DFT results

optB88-vdW//r2SCAN+rVV10 predicts that the reaction Si3H8 → SiH2(SiH3)* + SiH3* on a-HfO2 with a surface OH coverage of 6.7 per nm² (1.19 nm² cell) (remark: not checked against measurements; one patch of a glass that a learned potential made; other bonds change too) has a ΔE_rxn (separated reactants → adsorbed products) of -0.52 eV.

rev-vdW-DF2//r2SCAN+rVV10 gives bis(ethylcyclopentadienyl)ruthenium adsorbed on a full inhibitor layer of butylsilane (bound by SiH3(nBu) → SiC4H11* + ½ H2; 6.1 per nm²) on bare Cu(111) (1.48 nm² cell) (remark: not checked against measurements) a molecular ΔE_ads (negative for binding) of -0.44 eV.

rev-vdW-DF2//r2SCAN+rVV10 gives H2 adsorbed on a full inhibitor layer of ethanethiol (bound by EtSH → C2H5S* + ½ H2; 6.1 per nm²) on bare tungsten(110) (1.48 nm² cell) (remark: r2SCAN+rVV10 missed its lab check on layers' densities and losses) a molecular ΔE_ads (negative for binding) of -0.04 eV.

transition-state theory on r2SCAN+rVV10 gives tris(tert-butoxy)(hydroxy)silane adsorbed on a full inhibitor layer of aniline (bound by aniline → C6H6N* + ½ H2; 1.9 per nm²), less one molecule per cell, on bare ruthenium(0001) (1.57 nm² cell, gas at 10 Pa) (remark: not checked against measurements; with estimated vibrations) a log10 of the equilibrium fractional coverage by the intact molecule at 250 °C, ignoring reactions of 0.0.